Ag_Se defect in a free-standing 2H-WSe2 monolayer | r2SCAN+rVV10 (remark: such values missed their lab check) | (1+/0) charge transition level above the VBM 0.56 eV | (1+/0) charge transition level below the CBM 1.15 eV | position of the +1/0 defect transition level relative to E_vac -4.79 eV | (0/1-) charge transition level above the VBM 1.52 eV | (0/1-) charge transition level below the CBM 0.18 eV | position of the 0/-1 defect transition level relative to E_vac -3.82 eV
oxygen vacancy (V_O) in amorphous InGaZnO4 quenched at 3 K/ps, model 4 (168 atoms/cell) | r2SCAN + transition-state theory (remark: a learned potential made the glass; not checked against measurements) | lg(D / cm² s⁻¹) at 100 °C for q = +2 -29.8 | lg(D / cm² s⁻¹) at 200 °C for q = +2 -23.4 | lg(D / cm² s⁻¹) at 300 °C for q = +2 -19.3 | lg(D / cm² s⁻¹) at 400 °C for q = +2 -16.4